cleavage of the W–O bond by aqueous F⁻ in the WO$_2$(OH)-OWO$_2$OH cluster model of WO$_3$, 2 additional explicit H₂O, etchant at 1 mol L⁻¹, path starting with binding of the new group at the metal center; ωB97M-V/SMD//B3LYP-D4 (remark: this method missed its lab check; the change with temperature is unreliable; the metal has fewer neighbors than in many solids, so may react far more easily than its film; the metal may hold too few waters; ωB97M-V's barriers on metals are below measured ones; forms with a further bridge, which can be much lower, were left out); Gibbs energy barrier at 80 °C (largest rise from the reactants or any minimum reached first) 38.4 kJ/mol; log10 of the Eyring rate per bond in s⁻¹ (80 °C, 1 mol/L of etchant) 7.2
breaking of the Hf-O bond in a cluster model of HfO$_2$, HfF$_3$-OHf(OH)$_3$, on reaction with HF in the aqueous phase, 3 additional explicit H₂O, etchant at 1 mol L⁻¹, path starting with binding of the new group at the metal center; ωB97M-V/SMD//B3LYP-D4 (remark: this method missed its lab check; the change with temperature is unreliable; the metal has fewer neighbors than in many solids, so may react far more easily than its film; the metal may hold too few waters; ωB97M-V's barriers on metals are below measured ones; forms with a further bridge, which can be much lower, were left out); Gibbs energy barrier at 80 °C (largest rise from the reactants or any minimum reached first) 66.0 kJ/mol; log10 of the Eyring rate per bond in s⁻¹ (80 °C, 1 mol/L of etchant) 3.1
the aqueous oxidation of the Si-Si bond of SiH(OSiH3)2-SiH3 (a cluster model of silicon's native oxide) by H2O2 with NH3, 3 further explicit waters, etchant at 1 mol/L, its parts already together, multistep oxidation; ωB97M-V/SMD//B3LYP-D4 (remark: this method missed its lab check; the change with temperature is unreliable; rough, as its top isn't a saddle); Gibbs energy barrier at 80 °C (largest rise from the reactants or any minimum reached first) 68.6 kJ/mol; log10 of the Eyring rate per bond in s⁻¹ (80 °C, 1 mol/L of preassociated etchant) 2.7
cleavage of the Mo–O bond by aqueous Cl⁻ in the MoO$_2$(OH)-OMoO$_2$OH cluster model of MoO$_3$, 3 additional explicit H₂O, etchant at 1 mol L⁻¹, path starting with binding of the new group at the metal center; ωB97M-V/SMD//B3LYP-D4 (remark: this method missed its lab check; the change with temperature is unreliable; the vibrations don't confirm a saddle; the metal has fewer neighbors than in many solids, so may react far more easily than its film; the metal may hold too few waters; ωB97M-V's barriers on metals are below measured ones; forms with a further bridge, which can be much lower, were left out); Gibbs energy barrier at 80 °C (largest rise from the reactants or any minimum reached first) 42.6 kJ/mol; log10 of the Eyring rate per bond in s⁻¹ (80 °C, 1 mol/L of etchant) 6.6
aqueous-phase reaction of Si(OH)$_3$-OH with water that breaks the Si–O bond, associative route in pure H₂O, 6 explicit waters in addition to the reactants; ωB97M-V/SMD//B3LYP-D4 (remark: this method missed its lab check; the change with temperature is unreliable); Gibbs energy barrier at 80 °C (largest rise from the reactants or any minimum reached first) 90.7 kJ/mol; log10 of the Eyring rate per bond in s⁻¹ (80 °C, in pure water) -0.6; Gibbs energy barrier at 160 °C (largest rise from the reactants or any minimum reached first) 107.6 kJ/mol; log10 of the Eyring rate per bond in s⁻¹ (160 °C, in pure water) 0.0
the aqueous cleavage of the Si-N bond of SiF3-NHSiH3 (a cluster model of silicon nitride) by H3PO4, no further explicit waters, etchant at 1 mol/L, associative path; ωB97M-V/SMD//B3LYP-D4 (remark: this method missed its lab check; the change with temperature is unreliable; ωB97M-V's Si-N barriers are far below those from measured etch rates); Gibbs energy barrier at 80 °C (largest rise from the reactants or any minimum reached first) 40.1 kJ/mol; log10 of the Eyring rate per bond in s⁻¹ (80 °C, 1 mol/L of etchant) 6.9; Gibbs energy barrier at 160 °C (largest rise from the reactants or any minimum reached first) 54.6 kJ/mol; log10 of the Eyring rate per bond in s⁻¹ (160 °C, 1 mol/L of etchant) 6.4
InF$_2$(H$_2$O)–NHIn(OH)$_2$(H$_2$O) + H2O (aqueous In–N cleavage, InN cluster model), pure-water hydrolysis, 3 explicit water molecules added; ωB97M-V/SMD//B3LYP-D4 (remark: this method missed its lab check; the change with temperature is unreliable; the metal has fewer neighbors than in many solids, so may react far more easily than its film; the metal may hold too few waters; ωB97M-V's barriers on metals are below measured ones; forms with a further bridge, which can be much lower, were left out); Gibbs energy barrier at 80 °C (largest rise from the reactants or any minimum reached first) 69.7 kJ/mol; log10 of the Eyring rate per bond in s⁻¹ (80 °C, in pure water) 2.6; Gibbs energy barrier at 160 °C (largest rise from the reactants or any minimum reached first) 71.3 kJ/mol; log10 of the Eyring rate per bond in s⁻¹ (160 °C, in pure water) 4.4
the aqueous cleavage of the Si-H bond of SiF3-H by F⁻ with NH4⁺, 3 further explicit waters, etchant at 1 mol/L, its parts already together, associative path; ωB97M-V/SMD//B3LYP-D4 (remark: this method missed its lab check; the change with temperature is unreliable); Gibbs energy barrier at 80 °C (largest rise from the reactants or any minimum reached first) 69.4 kJ/mol; log10 of the Eyring rate per bond in s⁻¹ (80 °C, 1 mol/L of preassociated etchant) 2.6
breaking of the Si-O bond in a cluster model of SiO$_2$, Si(OH)$_2$F-OSi(OH)$_3$, on reaction with HF in the aqueous phase, with 1 more explicit water and 1 M etchant, adduct-forming associative path; ωB97M-V/SMD//B3LYP-D4 (remark: this method missed its lab check; the change with temperature is unreliable); Gibbs energy barrier at 80 °C (largest rise from the reactants or any minimum reached first) 64.9 kJ/mol; log10 of the Eyring rate per bond in s⁻¹ (80 °C, 1 mol/L of etchant) 3.3
ScCl$_2$(H$_2$O)-NHSc(OH)$_2$(H$_2$O) + H$_2$O$_2$(aq) Sc-N bond-cleavage step without O-O scission, on a cluster model of ScN, 3 additional explicit H₂O, etchant at 1 mol L⁻¹, path starting with binding of the new group at the metal center; ωB97M-V/SMD//B3LYP-D4 (remark: this method missed its lab check; the change with temperature is unreliable; rough, as its top isn't a saddle; the metal has fewer neighbors than in many solids, so may react far more easily than its film; the metal may hold too few waters; ωB97M-V's barriers on metals are below measured ones; forms with a further bridge, which can be much lower, were left out); Gibbs energy barrier at 80 °C (largest rise from the reactants or any minimum reached first) 60.3 kJ/mol; log10 of the Eyring rate per bond in s⁻¹ (80 °C, 1 mol/L of etchant) 4.0
oxidative attack of ClO⁻ on the Si–Si bond of the SiH(OH)$_2$–SiH$_3$ cluster model of Si in water, stepwise oxidation mechanism, 3 additional explicit waters, etchant concentration 1 mol/L; ωB97M-V/SMD//B3LYP-D4 (remark: this method missed its lab check; the change with temperature is unreliable; only the oxidant's O transfer was searched, and its Cl transfer may be much faster); Gibbs energy barrier at 80 °C (largest rise from the reactants or any minimum reached first) 45.9 kJ/mol; log10 of the Eyring rate per bond in s⁻¹ (80 °C, 1 mol/L of etchant) 6.1
H$_3$PO$_4$-promoted aqueous-phase hydrolysis of the Si-O linkage in the Si(OSiH$_3$)(OH)$_2$-OH cluster representing SiO$_2$, 3 additional explicit water molecules, 1 M etchant, associative mechanism; ωB97M-V/SMD//B3LYP-D4 (remark: this method missed its lab check; the change with temperature is unreliable); Gibbs energy barrier at 80 °C (largest rise from the reactants or any minimum reached first) 92.3 kJ/mol; log10 of the Eyring rate per bond in s⁻¹ (80 °C, 1 mol/L of etchant) -0.8; Gibbs energy barrier at 160 °C (largest rise from the reactants or any minimum reached first) 110.4 kJ/mol; log10 of the Eyring rate per bond in s⁻¹ (160 °C, 1 mol/L of etchant) -0.4
H$_3$PO$_4$-promoted aqueous-phase hydrolysis of the Ge-Si linkage in the GeH$_3$-SiH$_3$ cluster representing SiGe, direct mechanism with no adduct intermediate, 3 additional explicit waters, etchant concentration 1 mol/L; ωB97M-V/SMD//B3LYP-D4 (remark: this method missed its lab check; the change with temperature is unreliable; ωB97M-V's barriers for Ge and SiGe are far above those from measured etch rates); Gibbs energy barrier at 80 °C (largest rise from the reactants or any minimum reached first) 203.2 kJ/mol; log10 of the Eyring rate per bond in s⁻¹ (80 °C, 1 mol/L of etchant) -17.2; Gibbs energy barrier at 160 °C (largest rise from the reactants or any minimum reached first) 216.5 kJ/mol; log10 of the Eyring rate per bond in s⁻¹ (160 °C, 1 mol/L of etchant) -13.2
Si-O acid hydrolysis step in wet etching of Sn silicate with aqueous H$_3$O⁺ (cluster model SiF$_3$-OSn(OH)$_3$), 3 additional explicit water molecules, 1 M etchant, associative mechanism; ωB97M-V/SMD//B3LYP-D4 (remark: this method missed its lab check; the change with temperature is unreliable; a structure keeps a stray imaginary mode; the metal has fewer neighbors than in many solids, so may react far more easily than its film; the metal may hold too few waters; forms with a further bridge, which can be much lower, were left out); Gibbs energy barrier at 80 °C (largest rise from the reactants or any minimum reached first) 43.7 kJ/mol; log10 of the Eyring rate per bond in s⁻¹ (80 °C, 1 mol/L of etchant) 6.4; Gibbs energy barrier at 160 °C (largest rise from the reactants or any minimum reached first) 47.0 kJ/mol; log10 of the Eyring rate per bond in s⁻¹ (160 °C, 1 mol/L of etchant) 7.3
the aqueous cleavage of the Y-O bond of YCl2(H2O)-OY(OH)2(H2O) (a cluster model of Y2O3) by H2O2 (keeping its O-O bond), 3 further explicit waters, etchant at 1 mol/L, a path on which the metal first binds the new group; ωB97M-V/SMD//B3LYP-D4 (remark: this method missed its lab check; the change with temperature is unreliable; the metal has fewer neighbors than in many solids, so may react far more easily than its film; the metal may hold too few waters; ωB97M-V's barriers on metals are below measured ones; forms with a further bridge, which can be much lower, were left out); Gibbs energy barrier at 80 °C (largest rise from the reactants or any minimum reached first) 52.3 kJ/mol; log10 of the Eyring rate per bond in s⁻¹ (80 °C, 1 mol/L of etchant) 5.1
Ge–O bond cleavage of the Ge(GeH$_3$)$_3$–OGeH$_3$ cluster (native GeOx model) by HCl in water, 3 extra explicit H2O, [preassociated etchant] = 1 M, associative mechanism; ωB97M-V/SMD//B3LYP-D4 (remark: this method missed its lab check; the change with temperature is unreliable; rough, as its top isn't a saddle); Gibbs energy barrier at 80 °C (largest rise from the reactants or any minimum reached first) 32.5 kJ/mol; log10 of the Eyring rate per bond in s⁻¹ (80 °C, 1 mol/L of preassociated etchant) 8.1